DFT results

MgNi3O7 (space group #2) | DFT-r2SCAN | ΔH_f -1.2 eV/atom